According to LAK ΔSCF on r2SCAN geometries, the metal atom (of those within 4 Å) whose 1s level changes most at an O vacancy (charge +2) in amorphous mixed oxide of indium, gallium and zinc in the atomic proportions 3:1:1 (remark: not checked against measurements; a learned potential made the glass; without the cell's charged background, about 0.2 eV higher per unit of positive charge; some sites include a lasting rearrangement of the glass) has a core-level Zn 2p binding-energy shift (relative to its element's mean in the defect-free film, mean over 8 sites where that is Zn) of 0.63 eV, a core-level Zn 2p binding-energy shift (relative to its element's mean in the defect-free film, lowest of 8 sites where that is Zn) of 0.14 eV, a core-level Zn 2p binding-energy shift (relative to its element's mean in the defect-free film, highest of 8 sites where that is Zn) of 0.97 eV, a core-level Zn 2p binding-energy shift (relative to its element's mean in the defect-free film, mean over the 3 sites where it's bonded to 3 O) of 0.75 eV and a core-level Zn 2p binding-energy shift (relative to its element's mean in the defect-free film, mean over the 5 sites where it's bonded to 4 O) of 0.56 eV.
According to LAK ΔSCF on r2SCAN geometries, a Zn atom (with a share of the trapped electrons; neighbours O at 1.91, 1.95 and 2.02 Å; nearest metal In at 2.60 Å; 2.06 Å from the defect) at an O vacancy with one H 3.1 Å away (charge -1; as H on metal; the missing O was bonded to 2 Ga and 1 Zn; the metals nearest to the vacant site are In at 1.8 Å, Zn at 2.1 Å, Ga at 2.7 Å, In at 3.0 Å and Ga at 3.1 Å) in amorphous mixed oxide of indium, gallium and zinc in the atomic proportions 1:1:2 (remark: not checked against measurements; a learned potential made the glass; it may ionize in a larger cell; metals trap two of the electrons, and in HSE06 such forms are almost never as stable as charge +1; without the cell's charged background, about 0.2 eV higher per unit of positive charge) has a core-level Zn 2p binding-energy shift (relative to its element's mean in the defect-free film) of -0.44 eV.
At the r2SCAN ΔSCF level, the metal atom (of those within 4 Å) whose 1s level changes most at interstitial H (charge +1) in amorphous InGaZnO4 (cooled at 3 K/ps) (remark: not checked against measurements; a learned potential made the glass; without the cell's charged background, about 0.2 eV higher per unit of positive charge; most sites include a lasting rearrangement of the glass) shows a core-level Zn 2p binding-energy shift (relative to its element's mean in the defect-free film, mean over 7 sites where that is Zn) of 0.21 eV, a core-level Zn 2p binding-energy shift (relative to its element's mean in the defect-free film, lowest of 7 sites where that is Zn) of -0.19 eV and a core-level Zn 2p binding-energy shift (relative to its element's mean in the defect-free film, highest of 7 sites where that is Zn) of 0.70 eV.
According to HSE06 ΔSCF on r2SCAN geometries, a Zn atom (neighbours O at 1.93, 1.95 and 2.18 Å; H at 1.60 Å; nearest metal Zn at 2.82 Å; 1.6 Å from the defect) at interstitial H (charge -1; as H on metal; nearest metals Zn at 1.6 Å, Zn at 1.8 Å, In at 2.6 Å, Ga at 3.1 Å and Ga at 3.4 Å) in amorphous In-Ga-Zn oxide (In:Ga:Zn = 2:3:1) (remark: not checked against measurements; a learned potential made the glass; usually not the lowest form at this charge; includes a lasting rearrangement of the glass; without the cell's charged background, about 0.2 eV higher per unit of positive charge) has a core-level Zn 2p binding-energy shift (relative to its element's mean in the defect-free film) of 0.70 eV.
According to r2SCAN ΔSCF, a Zn atom (with a share of the trapped electrons; neighbours O at 2.00, 2.04 and 2.09 Å; nearest metal Zn at 2.60 Å; 4.53 Å from the defect) at interstitial H (charge -1; as a hydroxyl; nearest metals Zn at 2.5 Å, Zn at 2.5 Å, Zn at 2.5 Å, Zn at 2.6 Å and Zn at 3.1 Å) in amorphous indium-zinc oxide (1:5 In:Zn) (remark: not checked against measurements; a learned potential made the glass; it may ionize in a larger cell; metals trap two of the electrons, and in HSE06 such forms are almost never as stable as charge +1; without the cell's charged background, about 0.2 eV higher per unit of positive charge) has a core-level Zn 2p binding-energy shift (relative to its element's mean in the defect-free film) of -0.08 eV.
At the HSE06 ΔSCF on r2SCAN geometries level, Zn on Ga's site next to a vacancy of P in zinc-blende GaP [F-43m] (charge 0, atom: Zn with 3 P at 2.29 Å, part of the defect) (remark: such values missed their lab check, which had only other elements; one k-point can split like atoms by about 0.3 eV) shows a core-level Zn 2p binding-energy shift (relative to Zn on Ga's site at charge -1) of 0.91 eV.
At the r2SCAN ΔSCF level, a Zn atom (neighbours O at 1.91, 1.94, 2.05 and 2.32 Å; nearest metal Ga at 3.00 Å; 2.55 Å from the defect) at an O vacancy (charge +2; the missing O was bonded to 1 In, 1 Ga and 1 Zn; nearest metals Zn at 2.5 Å, In at 2.8 Å, Ga at 2.9 Å, Ga at 3.2 Å and Zn at 3.3 Å) in amorphous mixed oxide of indium, gallium and zinc in the atomic proportions 1:2:1 (remark: not checked against measurements; a learned potential made the glass; without the cell's charged background, about 0.2 eV higher per unit of positive charge) shows a core-level Zn 2p binding-energy shift (relative to its element's mean in the defect-free film) of 0.58 eV.
At the HSE06 ΔSCF on r2SCAN geometries level, a Zn atom (with a share of the trapped electrons; neighbours O at 1.95, 1.98 and 2.13 Å; nearest metal Zn at 2.42 Å; 4.72 Å from the defect) at interstitial H (charge -1; as a hydroxyl; nearest metals Zn at 2.6 Å, Zn at 2.7 Å, Zn at 2.9 Å, Ga at 3.0 Å and In at 3.2 Å) in amorphous In-Ga-Zn oxide (In:Ga:Zn = 1:3:6) (remark: not checked against measurements; a learned potential made the glass; it may ionize in a larger cell; metals trap two of the electrons, and in HSE06 such forms are almost never as stable as charge +1; without the cell's charged background, about 0.2 eV higher per unit of positive charge) shows a core-level Zn 2p binding-energy shift (relative to its element's mean in the defect-free film) of -0.71 eV.
At the LAK ΔSCF on r2SCAN geometries level, a Zn atom (neighbours O at 1.92, 1.96 and 1.97 Å; H at 1.73 Å; nearest metal Zn at 2.86 Å; 1.73 Å from the defect) at interstitial H (charge -1; as H on metal; nearest metals Zn at 1.7 Å, In at 1.9 Å, Zn at 2.9 Å, Zn at 3.3 Å and Zn at 3.4 Å) in amorphous indium-zinc oxide (1:1 In:Zn) (remark: not checked against measurements; a learned potential made the glass; usually not the lowest form at this charge; includes a lasting rearrangement of the glass; without the cell's charged background, about 0.2 eV higher per unit of positive charge) shows a core-level Zn 2p binding-energy shift (relative to its element's mean in the defect-free film) of 0.16 eV.
At the r2SCAN ΔSCF level, a Zn atom (neighbours O at 1.94, 2.04 and 2.06 Å; H at 1.62 Å; nearest metal In at 3.02 Å; 1.62 Å from the defect) at an O vacancy holding one H (charge -1; as H on metal; the missing O was bonded to 1 In, 1 Ga and 2 Zn; nearest metals Ga at 2.0 Å, Zn at 2.1 Å, Zn at 2.1 Å, In at 2.5 Å and Ga at 3.3 Å) in amorphous mixed oxide of indium, gallium and zinc in the atomic proportions 3:1:2 (remark: not checked against measurements; a learned potential made the glass; it may ionize in a larger cell; metals trap two of the electrons, and in HSE06 such forms are almost never as stable as charge +1; without the cell's charged background, about 0.2 eV higher per unit of positive charge) shows a core-level Zn 2p binding-energy shift (relative to its element's mean in the defect-free film) of 0.13 eV.
At the r2SCAN ΔSCF on HSE06 geometries level, a Zn atom (bonded to 1 H at 1.79 Å and 3 O at 1.90 to 2.04 Å; bonded to the added H; 1.7 Å into the amorphous InGaZnO4 from the interface) at an O vacancy with added 2 H (charge +2; 1.7 Å into the amorphous InGaZnO4 from the interface) in a stack of amorphous InGaZnO4 capped with amorphous Al2O3 (remark: atoms' shifts narrowly missed their lab check; one small model of the interface) shows a core-level Zn 2p binding-energy shift (relative to the same atom without the defect) of 0.89 eV.
According to HSE06 ΔSCF on r2SCAN geometries, a Zn atom (neighbours O at 1.94, 1.99 and 2.14 Å; H at 1.58 Å; nearest metal Zn at 2.77 Å; 1.58 Å from the defect) at an O vacancy with one H 3.7 Å away (charge -1; as H on metal; the missing O was bonded to 2 In and 2 Zn; the metals nearest to the vacant site are Zn at 1.8 Å, In at 2.0 Å, Zn at 2.3 Å, In at 2.7 Å and In at 3.4 Å) in amorphous mixed oxide of indium, gallium and zinc in the atomic proportions 5:1:6 (remark: not checked against measurements; a learned potential made the glass; it may ionize in a larger cell; metals trap two of the electrons, and in HSE06 such forms are almost never as stable as charge +1; without the cell's charged background, about 0.2 eV higher per unit of positive charge) has a core-level Zn 2p binding-energy shift (relative to its element's mean in the defect-free film) of 0.03 eV.
According to HSE06 ΔSCF on r2SCAN geometries, a Zn atom (neighbours O at 1.98, 2.02, 2.16 and 2.18 Å; H at 1.68 Å; nearest metal Ga at 2.75 Å; 1.68 Å from the defect) at interstitial H (charge -1; as H on metal; nearest metals Zn at 1.7 Å, Ga at 1.7 Å, Zn at 2.8 Å, Ga at 3.1 Å and Ga at 3.1 Å) in amorphous gallium-zinc oxide (5:1 Ga:Zn) (remark: not checked against measurements; a learned potential made the glass; usually not the lowest form at this charge; without the cell's charged background, about 0.2 eV higher per unit of positive charge) has a core-level Zn 2p binding-energy shift (relative to its element's mean in the defect-free film) of -0.15 eV.
At the HSE06 ΔSCF on r2SCAN geometries level, a Zn atom (neighbours O at 1.85, 1.94, 2.02 and 2.04 Å; nearest metal Zn at 2.84 Å; 2.36 Å from the defect) at an O vacancy (charge +2; the missing O was bonded to 1 In, 1 Ga and 2 Zn; nearest metals Ga at 2.1 Å, Zn at 2.4 Å, In at 2.6 Å, Zn at 2.8 Å and In at 3.1 Å) in amorphous mixed oxide of indium, gallium and zinc in the atomic proportions 2:1:2 (remark: not checked against measurements; a learned potential made the glass; includes a lasting rearrangement of the glass; without the cell's charged background, about 0.2 eV higher per unit of positive charge) shows a core-level Zn 2p binding-energy shift (relative to its element's mean in the defect-free film) of 0.29 eV.
At the HSE06 ΔSCF on r2SCAN geometries level, the complex formed by a magnesium atom occupying an indium lattice site and a zinc atom occupying an indium lattice site in bixbyite In2O3 (charge 0, on the In site with 6 O at 2.13 to 2.23 Å, atom: Zn with 5 O at 1.99 to 2.20 Å, part of the defect) (remark: such values missed their lab check, which had only other elements) shows a core-level Zn 2p binding-energy shift (relative to Zn on In's site at charge -1) of 0.42 eV.
At the r2SCAN ΔSCF level, a Zn atom (neighbours O at 2.00, 2.01, 2.03, 2.04 and 2.48 Å; nearest metal Zn at 2.80 Å) in amorphous In-Ga-Zn oxide (In:Ga:Zn = 5:1:3) (defect-free, quenched sample 6) (remark: not checked against measurements; a learned potential made the glass) shows a core-level Zn 2p binding-energy shift (relative to its element's mean in the defect-free film) of 0.06 eV.